Calculated properties

Within rev-vdW-DF2 on r2SCAN+rVV10 geometries, one Re atom on free-standing monolayer 1T-TiS2 with one S vacancy in the upper face (remark: not checked against measurements) is found to have an activation energy for penetration of the sheet from its lowest-energy site of 1.55 eV.

Within RPBE on r2SCAN+rVV10 geometries, one Nb atom on free-standing pristine monolayer 1T-PtS2 (remark: not checked against measurements; at its deepest site the atom has taken the place of one Pt, which it pushed off) is found to have an activation energy for penetration of the sheet from its lowest-energy site of 2.21 eV.